{"formula": "amorphous Si3N4 bearing 4.3 NH2 groups and 4.3 NH groups per square nanometer", "case": "surface Si atom (bonded to 3 N, and to O of the adsorbate; 2.2 Å below the adsorbate-free surface's top heavy atom) beside reacted MeCHO (inserted into a surface Si-N bond), coverage 0.86 × 10¹⁴ cm⁻²", "xc": "r2SCAN+rVV10", "remark": "one small patch, and a learned potential made the glass; the surface is metastable, as it has a lower form; other products may be lower", "shortest bond length Si-N [Å]": 1.70, "longest bond length Si-N [Å]": 1.73, "bond length Si-O (to the adsorbate) [Å]": 1.67}
{"formula": "OH-terminated α-cristobalite SiO2(101) bearing 4.9 single Si–OH groups per square nanometer", "case": "Si atom (in a molecule with no bond to the surface; bonded to 2 N and 2 C) of intact adsorbed SiMe2(NMe2)2, coverage 0.61 × 10¹⁴ cm⁻²", "xc": "r2SCAN+rVV10", "shortest bond length Si-N [Å]": 1.71, "longest bond length Si-N [Å]": 1.79, "bond length Si-C [Å]": 1.86, "height above the adsorbate-free surface's top heavy atom [Å]": 3.0}
{"formula": "bare RuAl(110) surface", "case": "Si atom (in C6H18N3Si; bonded to 3 N, and to Ru of the surface) of reacted SiH(NMe2)3 (split into C6H18N3Si (on Ru) and H (on Ru)), coverage 1.00 × 10¹⁴ cm⁻²", "xc": "r2SCAN+rVV10", "remark": "other products may be lower", "shortest bond length Si-N [Å]": 1.74, "longest bond length Si-N [Å]": 1.86, "bond length Si-Ru (to the surface) [Å]": 2.35, "height above the adsorbate-free surface's top heavy atom [Å]": 2.3}
{"formula": "Ir(111) with a quarter monolayer of O adsorbed at fcc hollows in a (2×2) pattern", "case": "Si atom (bonded to 2 N and 2 C) of intact adsorbed SiMe2(NMe2)2, coverage 0.98 × 10¹⁴ cm⁻²", "xc": "r2SCAN+rVV10", "shortest bond length Si-N [Å]": 1.75, "longest bond length Si-N [Å]": 1.76, "shortest bond length Si-C [Å]": 1.85, "longest bond length Si-C [Å]": 1.87, "height above the adsorbate-free surface's top heavy atom [Å]": 3.1}